Simulation summary

ordered TiNCl0.5Br0.5, two-dimensional crystal / HSE06 (remark: doubtful) / CBM depth below vacuum 5.3 eV
layered perovskite TiLaKO4, (100) slab, 7.6 Å film / HSE06 / CBM depth below vacuum 1.0 eV
tetragonal WO3 [P4/ncc], (100) surface, 5.3 Å film / LDA / CBM depth below vacuum 5.9 eV; vs measured: WO3 (P21/c): electron affinity 6.4 eV
HgZn3S4 [Cm], (010) surface, 3.9 Å film / PBE / CBM depth below vacuum 3.7 eV
InAs, (110) film, about 11 Å thick, with P for the outermost As / PBEsol / CBM depth below vacuum 4.4 eV
ordered AlTe0.5S0.5, two-dimensional crystal / LDA (remark: doubtful) / CBM depth below vacuum 3.8 eV
YLaO3 [P3m1], (11-20) slab, 3.8 Å film / rev-vdW-DF2 / CBM depth below vacuum 1.9 eV
Hg2MgSeTe2 [I-4m2], (100) surface, 4.6 Å film / HSE06 / CBM depth below vacuum 3.9 eV